Formula, Symmetry, Theory, Result
RbNaV2O6, C2/c, r²SCAN, average Bader charge of Rb 0.88 e; average Bader charge of Na 0.90 e; average Bader charge of V 2.25 e; average Bader charge of O -1.05 e
Fe17O18, P-1, r²SCAN+U, average Bader charge of Fe 1.48 e; average Bader charge of O -1.40 e
YBiO2F2, P-4m2, r²SCAN, average Bader charge of Y 2.34 e; average Bader charge of Bi 2.04 e; average Bader charge of O -1.35 e; average Bader charge of F -0.84 e
Ta5W5Mo2, C2/m, r²SCAN, average Bader charge of Ta 0.57 e; average Bader charge of W -0.48 e; average Bader charge of Mo -0.23 e
K2Cu3P4O12F4, P2_1/c, r²SCAN+U, average Bader charge of K 0.91 e; average Bader charge of Cu 1.33 e; average Bader charge of P 3.88 e; average Bader charge of O -1.50 e; average Bader charge of F -0.84 e
Zr3Bi, P2_1/m, r²SCAN, average Bader charge of Zr 0.46 e; average Bader charge of Bi -1.39 e
C10H10O4, P-1, r²SCAN+rVV10, average Bader charge of C 0.27 e; average Bader charge of H 0.22 e; average Bader charge of O -1.24 e
Mg2Ni2Al, Immm, r²SCAN, average Bader charge of Mg 1.56 e; average Bader charge of Ni -2.16 e; average Bader charge of Al 1.21 e
Ag12Sb4S13, I-43m, r²SCAN, average Bader charge of Ag 0.43 e; average Bader charge of Sb 1.16 e; average Bader charge of S -0.76 e
NiTi3S6, R-3, r²SCAN, average Bader charge of Ni 0.73 e; average Bader charge of Ti 1.77 e; average Bader charge of S -1.01 e
Cr4RhIr7, P-1, r²SCAN, average Bader charge of Cr 0.94 e; average Bader charge of Rh -0.06 e; average Bader charge of Ir -0.53 e
CrMn6Co5, Cmmm, r²SCAN, average Bader charge of Cr 0.31 e; average Bader charge of Mn 0.38 e; average Bader charge of Co -0.52 e